DFT results

La2RuAlO6 (space group I4/m); r2SCAN (remark: doubtful: it includes the strain energy of another functional's geometry); formation energy per atom: -3.0 eV atom⁻¹
Re3Mn3Pt2 intermetallic (space group P-6m2); PBEsol; formation energy per atom: -0.2 eV atom⁻¹
rutile VO2 (space group P42/mnm); PBE (remark: doubtful: it includes the strain energy of another functional's geometry); formation energy per atom: -2.4 eV atom⁻¹; vs measured: formation enthalpy -713 kJ/mol, or -2.46 eV/atom (tetragonal)
Mn2Fe5Ni intermetallic (space group Amm2); PET-OMat-S (machine-learned potential); formation energy per atom: 0.1 eV atom⁻¹
monoclinic copper(II) fluoride; PBE (remark: not the ground state); formation energy per atom: -1.5 eV atom⁻¹; vs measured: formation enthalpy -542.7 kJ/mol, or -1.875 eV/atom (298 K)
Mg3F2Br4 (space group I4/mmm); LDA; formation energy per atom: -2.2 eV atom⁻¹
nickel titanium silicide (Ni4TiSi3) (space group R3); r2SCAN; formation energy per atom: -0.4 eV atom⁻¹
HfSnS4 (space group P3m1); PBE+D3(BJ); formation energy per atom: -1.1 eV atom⁻¹
barium titanium niobium oxide (Ba3Ti2NbO9) (space group Cmmm); PBEsol; formation energy per atom: -3.1 eV atom⁻¹
magnesium zinc aluminum oxide (MgZnAl4O8) (space group F-43m); PBE (remark: doubtful: it includes the strain energy of another functional's geometry); formation energy per atom: -2.8 eV atom⁻¹
AuAg2Sn3 intermetallic (space group Cmmm); PET-OMat-S (machine-learned potential); formation energy per atom: 0.0 eV atom⁻¹
InScO3 (space group C2/m); PBEsol; formation energy per atom: -2.6 eV atom⁻¹
hexagonal Co2Ge (space group P63/mmc); TPSS (remark: doubtful: it includes the strain energy of another functional's geometry); formation energy per atom: -0.1 eV atom⁻¹
Mn2AsBr (space group R3m); PBEsol (remark: doubtful: it includes the strain energy of another functional's geometry); formation energy per atom: 0.0 eV atom⁻¹
ordered SnS0.5Se0.5 (space group Pmn21); LDA (remark: doubtful: it includes the strain energy of another functional's geometry); formation energy per atom: -0.5 eV atom⁻¹
ordered InP0.375As0.625 (space group Pm), Pm chemical order, 54% hetero-pairs; LDA (remark: doubtful: it includes the strain energy of another functional's geometry); formation energy per atom: -0.2 eV atom⁻¹